First-principles data

| Compound | expt. | Method | Remark | Result |
|---|---|---|---|---|
| orthorhombic barium carbonate (001)/orthorhombic AlInN2(010) [wurtzite (10-10)] junction | - | r2SCAN+rVV10 | - | ideal work of separation (W_sep) 1.24 J/m^2; shortest film–substrate distance 2.26 Å; interface dipole Δ -3.10 eV |
| zinc tungstate (010)/tungsten(110) interface | - | r2SCAN+rVV10 | this method failed a lab check: a work of adhesion's change between two substrates | separation work 1.63 J/m^2; W_adh (upper limit 2 × metal surface energy) 1.63 J/m^2; contact angle 126 ° |
| corundum-type alumina(11−20)/chromium(110) interface | Cr on Al2O3: work of adhesion 2.02 J/m² (single crystal, (0001) face, liquid metal) | r2SCAN+rVV10 | this method failed a lab check: a work of adhesion's change between two substrates | separation work 2.24 J/m^2; W_adh (upper limit 2 × metal surface energy) 2.24 J/m^2; contact angle 107 ° |
| Fm-3m CaS(100) on P4/nmm Bi2OS2(001) | - | r2SCAN+rVV10 | - | ideal work of separation (W_sep) 0.865 J/m^2; shortest film–substrate distance 2.92 Å; interface dipole Δ -0.646 eV |
| cubic LiZn(111)/fcc copper(111) junction | - | r2SCAN+rVV10 | - | ideal work of separation (W_sep) 2.00 J/m^2; shortest film–substrate distance 2.39 Å; ΔΦ (LiZn relative to Cu) -1.99 eV |
| tetragonal tin dioxide (100)/rutile-type cobalt(II) fluoride (100) junction | - | r2SCAN+rVV10 | - | ideal work of separation (W_sep) 2.54 J/m^2; shortest film–substrate distance 1.93 Å; interface dipole Δ 0.0567 eV |
| hexagonal aluminum nitride (10-10)/CrVO4-type indium vanadate (011) junction | - | r2SCAN+rVV10 | - | ideal work of separation (W_sep) 1.85 J/m^2; shortest film–substrate distance 1.71 Å; interface dipole Δ -1.83 eV |
| tetragonal InGaAs2(100) [zincblende (110)]/tetragonal AlInAs2(100) [zincblende (110)] junction | - | r2SCAN+rVV10 | - | ideal work of separation (W_sep) 1.73 J/m^2; shortest film–substrate distance 2.45 Å; interface dipole Δ 0.0421 eV |
| orthorhombic magnesium orthosilicate (010)/orthorhombic ScAlN2(010) [wurtzite (10-10)] junction, fit 2 | - | r2SCAN+rVV10 | - | ideal work of separation (W_sep) 2.15 J/m^2; shortest film–substrate distance 2.08 Å; interface dipole Δ 0.179 eV |
| B1 potassium fluoride (100)/tetragonal barium peroxide (001) junction | - | r2SCAN+rVV10 | - | ideal work of separation (W_sep) 0.681 J/m^2; shortest film–substrate distance 2.44 Å; interface dipole Δ -1.33 eV |
| P63/mmc Ru(10-11) on Fddd InOF(101) | - | r2SCAN+rVV10 | this method failed a lab check: work of separation | ideal work of separation (W_sep) 1.67 J/m^2 |
| cubic sodium bromide (100)/tin selenide (010) (Cmcm) junction | - | r2SCAN+rVV10 | - | ideal work of separation (W_sep) 0.281 J/m^2; shortest film–substrate distance 3.37 Å; interface dipole Δ -0.291 eV |